Calculated properties

We ran DFT (PBEsol) on a neutral Se-on-S antisite (site 2 of 4) in a sheet of Hf5S8Se2 (30-atom cell) and found that its electron affinity χ is 5.16 eV.
We ran DFT (PBEsol) on the (11-20) surface of SrHfSb2 [R-3m] (4.2 Å film) and found that its γ$_{surf}$ is 0.69 J/m².